First-principles data

* Mg₆RhBi₂ intermetallic in P6̄2m: r²SCAN Rh 4d partial density of states at the Fermi level per eV per Rh atom 0.21, Bi 6s partial density of states at the Fermi level per eV per Bi atom 0.012, Bi 6p partial density of states at the Fermi level per eV per Bi atom 0.71
* In8GaBi2 in C2/m: r²SCAN In 5s partial density of states at the Fermi level per eV per In atom 0.11, In 5p partial density of states at the Fermi level per eV per In atom 0.29, Ga 4s partial density of states at the Fermi level per eV per Ga atom 0.11, Ga 4p partial density of states at the Fermi level per eV per Ga atom 0.25, Bi 6s partial density of states at the Fermi level per eV per Bi atom 0.048, Bi 6p partial density of states at the Fermi level per eV per Bi atom 0.54